{"formula": "Fe2O3Se2Sm2(1 0 0)", "sg": "I4/mmm", "case": "3.9 Å film", "xc": "PBEsol", "γ_surf [J/m^2]": 0.73}
{"formula": "Ca2N2Sr(11-20)", "sg": "P-3m1", "case": "5.9 Å film", "xc": "mBEEF", "CBM depth below vacuum [eV]": 2.38}
{"formula": "TiCr3C2Si2", "sg": "P3m1", "case": "Cl substituting for C (next to 3 Cr and 3 Ti), 1 in 8", "xc": "PBEsol+DMFT", "largest paramagnetic-state d-shell local moment at long times [μB]": 0.614, "instantaneous d-shell moment (maximum over sites) [μB]": 1.989}
{"formula": "Ba2IrNbO6", "sg": "Fm-3m", "case": "substitutional La impurity at the Ba site, 1 in 6", "xc": "OFR2", "remark": "doubtful: it includes the strain energy of another functional's geometry", "substitution energy [eV]": 0.28}